DFT results

Crystal  Symmetry  Case  Method  Remark  Maximum zone-center phonon frequency (no LO-TO splitting) [1/cm]  lab value
zinc-blende beryllium oxide  -  +3% isotropic strain within the (001) plane  r2SCAN meta-GGA  without LO-TO splitting  663  unstrained BeO (bromellite, P63mc): highest zone-centre phonon = 1097 cm⁻¹ (Raman)
Cs2HfCl4Br2  C2/m  -  vdW-DF2  without LO-TO splitting  290  -